compound	space group	system	method	result	lab value
Cs3NbAl2C3	P-62m	(10-10) surface, 5.4 Å film	DFT (PBE)	surface energy γ 0.39 J/m^2	-
ordered PdGe0.5Si0.5	#31	(100) face, 7.0 Å film	DFT (PBE)	nearest-neighbor distance averaged over all atoms 2.434 angstrom; height difference between the highest and lowest nuclei in the film 5.197 angstrom; min. internuclear distance 2.362 angstrom	-
ordered BiSbTe0.5S2.5	#8	-	PBE+D3(BJ)	mass density 6.064 g/cc; nearest-neighbor distance averaged over all atoms 2.757 angstrom; a-axis length 18.85 angstrom; b-axis length 4.010 angstrom; unit cell dimension c 6.932 angstrom; ∠(a, c) of the conventional cell 97.25 degrees	-
beta-Ag2Te	-	-	PET-OMat-S+D3(BJ) (machine-learned potential)	ΔE_f -0.04 eV per atom	formation enthalpy = -36 kJ/mol (298.15 K)
Cu3AgPt	#160	-	SevenNet-0 (machine-learned potential)	mean atomic volume 14.2 Å3/atom	-
GaAgKCsF6	#216	-	DFT (PBE)	average high-frequency dielectric constant 2.458; zero-frequency electronic refractive index (directional average) 1.568; n_e − n_o 0.000	-
Mg7Li	#187	Cu_Mg center (site 3 of 3), under +0.5% of biaxial strain in the (0001) plane, 1 in 21	DFT (r2SCAN)	average DOS within approximately ±0.4 eV of the Fermi level 0.337 states/eV per atom	-
BiSbI6	#149	-	MACE-MPA-0+D3(BJ) (machine-learned potential)	elastic constant C44 3.62 GPa; Poisson's ratio from the Hill-averaged bulk and shear moduli 0.216	-
ordered BaSi1.5Ge0.5	#44	-	optB88-vdW	average DOS within approximately ±0.4 eV of the Fermi level 0.334 states/eV per atom	-
CoCuGe2	Pmn21	(100) surface, 3.5 Å film	DFT (PBE)	surface energy γ 1.12 J/m^2	-
PtRhO4	#65	(010) face, 6.4 Å film	WC	average DOS within approximately ±0.2 eV of the Fermi level 0.660 states/eV per atom	-
PbI2	#64	two-dimensional structure, 1 layer	rev-vdW-DF2	nearest-neighbor distance averaged over all atoms 3.249 angstrom; z_max − z_min of the atomic positions 3.810 angstrom; a-axis length 4.559 angstrom	-
Mo3TiC2N2	#164	Ge_C center, 1 in 8	DFT (PBEsol)	energy of substitution 3.32 eV	-
sederholmite (NiSe)	-	(10-10) face, 6.3 Å film	DFT (PBEsol)	surface energy γ 0.58 J/m^2	-
ordered In0.5Al0.5P0.75As0.25	#38	In_Al^× center (next to 4 P), 32-atom cell	DFT (PBE)	average nearest-neighbor outward relaxation at the defect site 0.147 angstrom; maximum change in position of a host atom 0.157 angstrom	-
TlVC2	R3m	(11-20) surface, 5.2 Å film	DFT (PBE)	nearest-neighbor distance averaged over all atoms 1.963 angstrom; height difference between the highest and lowest nuclei in the film 4.414 angstrom; min. internuclear distance 1.794 angstrom	-